Simulation summary

We ran r2SCAN+rVV10 on AuBa₂Se (Cmcm, no. 63) and found that its ρλ product along the least favorable axis is 171 ×10⁻¹⁶ Ω m².
We ran DFT (r2SCAN) on Na2SnTeO6 (P21/c) and found that its hull distance is 43 meV/atom, its E_coh is 4.11 eV atom⁻¹, its density ρ is 5.65 g/cm3 and its formation energy E_f calculated with spin–orbit coupling (SOC) is -1.629 eV atom⁻¹.